With r²SCAN, we obtain for a cadmium dopant on an aluminum site (5-fold site) in orthorhombic ordered LaPd₂In₀.₅Al₁.₅ (space group C222) (1 in 9) an average DOS within approximately ±0.4 eV of the Fermi level of 0.598 states/eV per atom.

Calculations on hexagonal Zr₆CuGa₂ (space group P-62m) with r²SCAN yield a cell parameter a of 7.817 angstrom, a unit-cell edge length c of 3.439 angstrom, a crystal density of 6.847 g/cc, an avg. NN distance rNN of 2.816 angstrom and a mean Ga–neighbor distance (9 nearest neighbors) of 2.934 angstrom.

Calculations on tetragonal Ti₆C₂O(001) (space group P4₂/mnm) (9.2 Å film) with GGA-PBEsol yield a surface formation energy of 3.34 J/m².

Calculations on tetragonal BaAg₂Sn₂(100) (space group I4/mmm) (4.8 Å film) with r²SCAN yield a surface formation energy of 0.73 J/m².

With LAK, we obtain for MgRh3B (space group Pm-3m) a formation energy from the elements of -0.42 eV per atom.

With r2SCAN+D3(BJ)-ATM, we obtain for a tantalum dopant on a hafnium site in tetragonal HfZr₂Cu (space group P4/mmm) (1 in 8) a substitutional energy of 0.38 eV.

Calculations on the (100) surface of Fe7Co (space group I4/mmm) (7.9 Å film) with GGA-PBEsol yield a total magnetic moment per atom of 2.41 Bohr magnetons per atom.

Calculations on cubic HfMnIrRh (space group F-43m) with r2SCAN-L (remark: doubtful: it includes the strain energy of another functional's geometry) yield a formation energy from the elements of -0.73 eV per atom.

Calculations on tetragonal CaMgAg₅ (space group I-4m2) with HSE yield a calculated band gap of 0.00 eV.

With DFT-LDA, we obtain for Re substituting for Pd in Pd (space group Fm-3m) (1 in 27) an average DOS within approximately ±0.4 eV of the Fermi level of 1.543 states/eV per atom.

With GGA-PBEsol, we obtain for monoclinic Pd₅Cd (space group C2/m) a bulk modulus K of 180 GPa.

Calculations on a neutral cadmium self-interstitial in tetragonal ordered Cd₀.₂₅Hg₀.₂₅Zn₀.₅Se (space group P-42m) (32-atom cell, from the pure elements) with r²SCAN (remark: doubtful: it includes the strain energy of another functional's geometry) yield a defect formation energy of 1.71 eV.